First-principles data

Crystal, Space group, System, Theory, Remark, Result
PdSi2P3, Imm2, "S substituting for P (next to 2 Pd and 2 Si), 1 in 15", r2SCAN, "doubtful: the average over energy may be far from the value at the Fermi level itself, and can even change the other way", DOS near EF (about ±0.4 eV) 0.160 states/eV per atom
Zn4Au5Ti, "P4/mmm, tetragonal", -, PBEsol, doubtful: two programs disagree under PBEsol, DOS near EF (about ±0.4 eV) 0.405 states/eV per atom; largest local magnetic moment (spin contribution) 0.627 μ_B
HfPt4In, P21/m, "Ir substituting for Pt (next to 3 Hf, 1 In and 8 Pt), 1 in 16", HISS, -, DOS near EF (about ±0.4 eV) 0.308 states/eV per atom
Y4As3Sb, "Cmmm, orthorhombic", -, mBEEF, -, DOS near EF (about ±0.4 eV) 0.091 states/eV per atom
CoMoP, "Pnma, orthorhombic", "neutral molybdenum vacancy (V_{Mo}), 24 atoms per supercell", SCAN+rVV10, -, DOS near EF (about ±0.4 eV) 0.658 states/eV per atom
SnSrBaGe, "C2, monoclinic", -, HSE06, -, DOS near EF (about ±0.4 eV) 0.303 states/eV per atom
Al6Ga2Ag3, "R-3m, rhombohedral", -, PBEsol, doubtful, DOS near EF (about ±0.4 eV) 0.339 states/eV per atom
ZnCuPt2, "P4/mmm, tetragonal", "aluminum-for-zinc substitution (Al_{Zn}), site fraction 1/8", r2SCAN, "doubtful: the average over energy may be far from the value at the Fermi level itself, and can even change the other way", DOS near EF (about ±0.4 eV) 0.472 states/eV per atom
Al4Ni2PtIr, "Cm, monoclinic", "palladium-for-nickel substitution (Pd_{Ni}) (next to 8 Al, 4 Ir, 1 Ni and 1 Pt), site fraction 1/8", r2SCAN+rVV10, -, DOS near EF (about ±0.4 eV) 0.409 states/eV per atom
RhMnAsO, "P4/nmm, tetragonal", -, r2SCAN+rVV10, -, DOS near EF (about ±0.4 eV) 0.226 states/eV per atom; largest local magnetic moment (spin contribution) 3.938 μ_B
Al3CuPt2, "P-4m2, tetragonal", -, PBEsol, -, DOS near EF (about ±0.4 eV) 0.389 states/eV per atom
TaHfGe, "I4/mmm, tetragonal", "lead-for-germanium substitution (Pb_{Ge}), site fraction 1/10", PBEsol, -, DOS near EF (about ±0.4 eV) 0.472 states/eV per atom